DFT results

| formula | case | functional | remark | result |
|---|---|---|---|---|
| surface reaction AlH2(CH3)* → AlH(CH3)* + H* over η2-CuAl(001) (Al/Cu termination, b < c < a setting) | - | harmonic transition-state theory on rev-vdW-DF2 | this method missed its lab check on barriers | log10 kf(200 °C) in s⁻¹ 7.3; log10 kf(300 °C) in s⁻¹ 8.4; log10 kf(400 °C) in s⁻¹ 9.2; log10(k_rev/s⁻¹) at 300 °C, per site at unit coverages 9.2; log10 of the reactive sticking coefficient at 300 °C 0.0 |
| amorphous In-Ga-Zn oxide (In:Ga:Zn = 10:1:1) | In atom (neighbours O at 2.05, 2.06, 2.13, 2.24 and 2.25 Å; nearest metal In at 3.10 Å; 3.58 Å from the defect) at an O vacancy (charge +2; the missing O was bonded to 2 In and 1 Ga; nearest metals Ga at 1.3 Å, In at 2.4 Å, In at 2.5 Å, Zn at 2.9 Å and In at 3.3 Å) | LAK on r2SCAN geometries | such values missed their lab check, which had only other elements; a learned potential made the glass; includes a lasting rearrangement of the glass | ¹¹⁵In nuclear quadrupole coupling constant (C_Q) 280 MHz; ηQ 0.33 |
| amorphous La2Si2O7 | one Ne atom, at one cell's bottleneck, in a ring of 2 La, 3 Si and 5 O atoms, centred 0.88 Å from the nearest atom of the undisturbed glass, closest contact Ne to Si 2.48 Å, at the transition state | r2SCAN+rVV10 | a learned potential made the glass; bonds of the glass change | neon partial charge from Bader analysis -0.04 e; greatest distance moved by any atom of the glass 1.92 angstrom; distortion energy of the glass matrix 0.94 eV; strain energy not recovered on removing the gas 0.12 eV |
| HfSiO4 film on the Si(001) substrate | Si atom (bonded to 3 O at 1.60 to 1.65 Å and 1 Si at 2.39 Å; 1.3 Å from the defect's centre; 6.2 Å into the amorphous HfSiO4 from the interface) at an O vacancy (charge 0; 5.7 Å into the amorphous HfSiO4 from the interface) in a stack | r2SCAN ΔSCF on HSE06 geometries | atoms' shifts narrowly missed their lab check; one small model of the interface; the frozen core made Si's shifts 12% too large in test molecules | Si 2p BE shift vs. the same atom without the defect -0.59 eV |
| Mn substituting for Sc at the Al3Sc(111)/Ti-terminated TiN(111) coincidence interface | one solute atom per 0.87 nm², matched at 1:4 surface cells, rotated by 0°, TiN strained by -3.4% and -3.4% | r2SCAN meta-GGA | this method missed its lab check; an idealized interface, with no sites tried inside the TiN; the conductor would break within itself first | Rice-Wang ΔW_sep per solute, solute retained on the cleaved Al3Sc surface (< 0 embrittling) 0.33 eV; change in interfacial work of separation ΔW_sep per area, solute on the Al3Sc side after fracture 0.06 J m⁻² |
| diffusion of the pair of substitutional Mo and a vacancy on Al sites along the Σ5 (310)[001] symmetric tilt grain boundary in CsCl-type IrAl | - | GGA-PBEsol | not checked against measurements; not relaxed in its magnetic state | E_segr vs the same defect in bulk IrAl (<0 = bound) -1.55 eV |
| reaction Al(dmap)I* → AlI* + dmap* on Al-terminated NiAl(100) | dmap: 1-dimethylamino-2-propoxide | optB88-vdW//rev-vdW-DF2 | the same calculation in rev-vdW-DF2 missed its lab check; the barrier may be far too high, as the path may not begin at the reactant's lowest pose; DFT didn't follow the whole path | reaction barrier measured from the adsorbed reactant 0.69 eV |
| reaction Ni(Me-amd)2* → Ni(CH3NC(CH3)NCH2)(Me-amd)* + H* on Ni/Si-terminated NiSi(111) precovered with 2.6 Si per nm² | 1.54 nm² cell, Me-amd: N,N'-dimethylacetamidinate | optB88-vdW//rev-vdW-DF2 | the same calculation in rev-vdW-DF2 missed its lab check on clean surfaces' barriers; the surface itself rearranges; the saddle has no imaginary mode on a rigid slab; DFT didn't follow the whole path | reaction barrier measured from the adsorbed reactant 2.30 eV |
| atomic H on Al–Rh-terminated RhAl(110) in the presence of 4.9 adsorbed AlCl per nm² | 1.01 nm² cell | optB88-vdW//rev-vdW-DF2 | the same calculation in rev-vdW-DF2 missed its lab check on clean surfaces | formation energy referenced to gas-phase H2 -0.25 eV; weakening of adsorption relative to the clean surface (positive if weaker) 0.18 eV |
| C-type Y2O3 | point defect Cu_Y, charge 0, spin 1, on the Y site with 6 O at a mean 2.28 Å, about S6 symmetry, nucleus: Cu with 6 O at 2.13 Å, part of the defect and with the most spin | PBEsol on HSE06 geometries | transition-metal guests' couplings missed their lab check; the orbital term is left out, and may be large | dipolar ⁶³Cu hyperfine coupling A_dip (A∥ = A_iso + 2A_dip) -20.5 MHz |
| the second intermediate in the aqueous cleavage of the Si-O bond of Si(OH)2F-OH by HF2⁻ with NH4⁺ | 3 further explicit waters, etchant at 1 mol/L, its parts already together, associative path; at this point: adduct | B3LYP-D4/C-PCM | - | Si-O bond distance (bond to the leaving group) 1.828 angstrom |
| Si3H8* dissociation into SiH3SiH2SiH2* + H* on ScSi(010) (Sc/Si termination, c < a < b setting) | - | harmonic transition-state theory on RPBE//rev-vdW-DF2 | an adsorbate has partly split; it probably has a faster way to split | log10(k_rev/s⁻¹) at 300 °C, per site at unit coverages 8.9 |